Calculated properties

compound; space group; case; method; remark; result
Cs2AgNbS4; Fddd; -; r²SCAN; -; ΔE_f -1.27 eV/atom
Ga2Al4N3P3; Cm; neutral Ga vacancy (3-fold site), 24-atom cell; HSE; doubtful; "calculated maximum gap around the Fermi energy 0.873 eV; total spin moment m_s of the cell 1 μ_B"
InHBr; C2/m; -; HSE03; -; calculated direct band gap 2.478 eV
Hf4O; -; (010) film, about 14 Å thick, with Ti for the outermost Hf; GGA-PBEsol; doubtful; "density of states within about 0.2 eV of the Fermi energy 0.868 states/eV per atom; spin polarization P close to the Fermi level 22.23 %; largest local spin magnetic moment μ_spin 0.735 μ_B"
Cu2SnTe3(010); Imm2; film thickness 19.3 Å; MS-B86bl; -; work function φ 4.40 eV
Ca4N2ClI(11-20); R-3m; film thickness 3.7 Å; SOGGA; -; VBM depth below vacuum 3.06 eV
LaIrIn2; Cmcm; -; r²SCAN; -; calculated band-gap energy 0.00 eV
YCuP; I41md; -; r2SCAN+SOC; -; ΔE_f -1.16 eV/atom